First-principles data

- HfAuIn (P-6m2), (11-20) surface, 9.3 Å film: r2SCAN E_surf 1.26 J m-2
- Y2ScGe2 (P4/mbm), (100) surface, 7.3 Å film: r²SCAN+SOC (remark: doubtful: it includes the strain energy of another functional's geometry) E_surf 1.58 J m-2
- AuCu3-type YbTl3, (111) surface, 10.9 Å thick: HSEsol (remark: doubtful: it includes the strain energy of another functional's geometry) E_surf 0.56 J m-2
- HfTa2Ge2 (P4/mbm), (101) surface, 12.5 Å film: PBEsol E_surf 2.48 J m-2
- half-Heusler TiNiGe (#216), (110) surface, 9.9 Å thick: r2SCAN E_surf 2.40 J m-2
- HfMn4P2 (#136), (100) surface, 10.1 Å thick: PET-OMat-S (machine-learned potential) E_surf 2.32 J m-2
- MgZn2F6 (#162), (10-10) surface, 8.8 Å thick: r2SCAN E_surf 0.85 J m-2
- Sr2HgAsSb (#36), (100) surface, 4.6 Å thick: r2SCAN E_surf 0.67 J m-2
- Pd6CuGa5 (#10), (001) surface, 18.4 Å thick: PET-MAD-S 1.6 (machine-learned potential) E_surf 1.20 J m-2
- Hg3SeTe2 (I-4m2), (100) surface, 9.1 Å film: PBEsol E_surf 0.17 J m-2
- Sc4RhCu2Ga (#166), (10-10) surface, 6.6 Å thick: PET-OMat-S (machine-learned potential) E_surf 1.39 J m-2
- Hf2Nb2CN2 (#44), (100) surface, 11.0 Å thick: HSE03 (remark: doubtful: it includes the strain energy of another functional's geometry) E_surf 1.73 J m-2
- Zr4IrGa (#97), (100) surface, 9.9 Å thick: optB88-vdW (remark: doubtful: it includes the strain energy of another functional's geometry) E_surf 2.07 J m-2
- AgInHfS3 (#63), (010) surface, 22.5 Å thick: rMS-RPBEl (remark: doubtful: it includes the strain energy of another functional's geometry) E_surf 0.26 J m-2
- W4Mo (I4/m), (100) surface, 3.5 Å film: PBEsol E_surf 3.70 J m-2
- ScMoO2 (#166), (11-20) surface, 10.6 Å thick: HSE06 (remark: doubtful: it includes the strain energy of another functional's geometry) E_surf -0.05 J m-2
- Mg4CuO5 (#139), (110) surface, 6.3 Å thick: r2SCAN E_surf 0.99 J m-2
- Ti4MnIr (#123), (101) surface, 11.5 Å thick: PBEsol E_surf 2.49 J m-2
- K2S2O5 (#11), (010) surface, 9.2 Å thick: PBEsol E_surf 0.27 J m-2
- Au2Ag3 (#71), (001) surface, 14.3 Å thick: EAM (force field) E_surf 0.99 J m-2
- CoPdGe2Si2 (#160), (11-20) surface, 5.9 Å thick: r²SCAN+rVV10 E_surf 1.40 J m-2
- Fr2NiCl6 (Fm-3m), (110) surface, 7.3 Å film: PBEsol E_surf 0.11 J m-2
- ZrNiGe (#186), (11-20) surface, 4.1 Å thick: PBEsol E_surf 2.10 J m-2
- Sr2RhGa (#160), (11-20) surface, 8.6 Å thick: PBEsol E_surf 0.71 J m-2